First-principles data

pristine NiSi(010) in the Pnma setting with b as the smallest lattice parameter, surface Ni atom (bonded to H and 4 Si, and to Al of the adsorbate; 0.2 Å above the adsorbate-free surface's top heavy atom) beside intact adsorbed AlH3(NMe3), coverage = 0.89/nm2 by RPBE ΔSCF on r2SCAN+rVV10 geometries (remark: its lab check passed, but had no case like this; the thin slab distorts; the surface is metastable, as it has a lower form; its calibration, in a metal, may not carry over; at best metastable, as a reacted form is lower) => binding energy of the Ni 2p3/2 photoemission line (zero at the Fermi level, calibrated using one measured line) 853.40 eV
clean NiAl(110), surface Ni atom (bonded to 6 Al and 4 Ni, and to I of the adsorbate; 0.2 Å below the adsorbate-free surface's top heavy atom; one of 6 alike) beside reacted SiI4 (split into Si (on Al and Ni) and 4 × I (on Al and Ni)), coverage = 1.08/nm2 by PBEsol ΔSCF on r2SCAN+rVV10 geometries (remark: its lab check passed, but had no case like this; other products may be lower) => binding energy of the Ni 2p3/2 photoemission line (zero at the Fermi level, calibrated using one measured line) 852.80 eV, ΔBE(Ni 2p3/2) vs. the substrate peak -0.08 eV